First-principles data

[r2SCAN shifted to the HSE06 gap + spin-orbit coupling] BiInTeS2 [P2_1/m]: calculated onset–gap separation (E_onset − E_gap) = 0.11 eV, energy at which direct absorption first reaches 10 per micrometre = 1.75 eV, 589 nm absorption coefficient due to k-conserving transitions = 27 per μm, η_max of an ideal 0.5 μm thick solar cell (direct transitions only) = 27.5 %
[r2SCAN+U shifted to the HSE06 gap] Dy5V2O12 [P-1] (remark: 4f levels left out): calculated onset–gap separation (E_onset − E_gap) = 0.00 eV, energy at which direct absorption first reaches 10 per micrometre = 1.77 eV, 589 nm absorption coefficient due to k-conserving transitions = 0.090 per μm, η_max of an ideal 0.5 μm thick solar cell (direct transitions only) = 11.7 %
[r2SCAN shifted to the HSE06 gap] Li2PaO3 [Cmmm]: calculated onset–gap separation (E_onset − E_gap) = 0.33 eV, energy at which direct absorption first reaches 10 per micrometre = 2.66 eV, 589 nm absorption coefficient due to k-conserving transitions = 1.6 per μm, η_max of an ideal 0.5 μm thick solar cell (direct transitions only) = 23.2 %
[r2SCAN+U shifted to the HSE06 gap] Ca2InMoO6 [P2_1/c]: calculated onset–gap separation (E_onset − E_gap) = 0.10 eV, energy at which direct absorption first reaches 10 per micrometre = 3.97 eV, 589 nm absorption coefficient due to k-conserving transitions = 2.2 per μm, η_max of an ideal 0.5 μm thick solar cell (direct transitions only) = 13.1 %
[r2SCAN+rVV10 shifted to the HSE06 gap] C8H10O3 [P2_1]: calculated onset–gap separation (E_onset − E_gap) = 0.50 eV, energy at which direct absorption first reaches 10 per micrometre = 4.20 eV, 589 nm absorption coefficient due to k-conserving transitions = 0.00 per μm, η_max of an ideal 0.5 μm thick solar cell (direct transitions only) = 0.1 %
[r2SCAN+rVV10 shifted to the HSE06 gap] tellurium (Te) [P6_3mc]: calculated onset–gap separation (E_onset − E_gap) = 0.25 eV, energy at which direct absorption first reaches 10 per micrometre = 0.81 eV, 589 nm absorption coefficient due to k-conserving transitions = 140 per μm, η_max of an ideal 0.5 μm thick solar cell (direct transitions only) = 7.4 %
[r2SCAN+U shifted to the HSE06 gap] CaU2O6 [Immm]: calculated onset–gap separation (E_onset − E_gap) = 0.32 eV, energy at which direct absorption first reaches 10 per micrometre = 3.01 eV, 589 nm absorption coefficient due to k-conserving transitions = 0.00 per μm, η_max of an ideal 0.5 μm thick solar cell (direct transitions only) = 6.9 %
[r2SCAN+rVV10 shifted to the HSE06 gap] CsBi2CuS4 [Cmc2_1]: calculated onset–gap separation (E_onset − E_gap) = 0.06 eV, energy at which direct absorption first reaches 10 per micrometre = 2.25 eV, 589 nm absorption coefficient due to k-conserving transitions = 6.1 per μm, η_max of an ideal 0.5 μm thick solar cell (direct transitions only) = 29.0 %
[r2SCAN shifted to the HSE06 gap] KMnTeO6 [P312]: calculated onset–gap separation (E_onset − E_gap) = 0.01 eV, energy at which direct absorption first reaches 10 per micrometre = 1.23 eV, 589 nm absorption coefficient due to k-conserving transitions = 11 per μm, η_max of an ideal 0.5 μm thick solar cell (direct transitions only) = 32.4 %
[r2SCAN+rVV10 shifted to the HSE06 gap] C12H12N4 [C2/c]: calculated onset–gap separation (E_onset − E_gap) = 0.01 eV, energy at which direct absorption first reaches 10 per micrometre = 2.29 eV, 589 nm absorption coefficient due to k-conserving transitions = 6.3 per μm, η_max of an ideal 0.5 μm thick solar cell (direct transitions only) = 25.2 %
[r2SCAN+rVV10 shifted to the HSE06 gap] Cs4P2Se9 [C2/c]: calculated onset–gap separation (E_onset − E_gap) = 0.12 eV, energy at which direct absorption first reaches 10 per micrometre = 3.03 eV, 589 nm absorption coefficient due to k-conserving transitions = 0.00 per μm, η_max of an ideal 0.5 μm thick solar cell (direct transitions only) = 11.1 %
[r2SCAN+rVV10 shifted to the HSE06 gap] C7H5CuN4S [P2_1/c]: calculated onset–gap separation (E_onset − E_gap) = 0.05 eV, energy at which direct absorption first reaches 10 per micrometre = 2.76 eV, 589 nm absorption coefficient due to k-conserving transitions = 0.00 per μm, η_max of an ideal 0.5 μm thick solar cell (direct transitions only) = 10.9 %
[r2SCAN+rVV10 shifted to the HSE06 gap] PtBr2Cl2 [Cmmm]: calculated onset–gap separation (E_onset − E_gap) = 0.35 eV, energy at which direct absorption first reaches 10 per micrometre = 2.16 eV, 589 nm absorption coefficient due to k-conserving transitions = 5.8 per μm, η_max of an ideal 0.5 μm thick solar cell (direct transitions only) = 19.5 %
[r2SCAN+rVV10 shifted to the HSE06 gap] CsMnAmSe3 [Cmcm]: calculated onset–gap separation (E_onset − E_gap) = 0.04 eV, energy at which direct absorption first reaches 10 per micrometre = 1.53 eV, η_max of an ideal 0.5 μm thick solar cell (direct transitions only) = 30.8 %
[r2SCAN shifted to the HSE06 gap] La4CrOSe6 [Pmn2_1]: calculated onset–gap separation (E_onset − E_gap) = 0.18 eV, energy at which direct absorption first reaches 10 per micrometre = 3.04 eV, 589 nm absorption coefficient due to k-conserving transitions = 0.033 per μm, η_max of an ideal 0.5 μm thick solar cell (direct transitions only) = 11.3 %
[r2SCAN shifted to the HSE06 gap] SrMgBiH [P4/nmm]: calculated onset–gap separation (E_onset − E_gap) = 1.02 eV, energy at which direct absorption first reaches 10 per micrometre = 2.61 eV, 589 nm absorption coefficient due to k-conserving transitions = 2.1 per μm, η_max of an ideal 0.5 μm thick solar cell (direct transitions only) = 11.3 %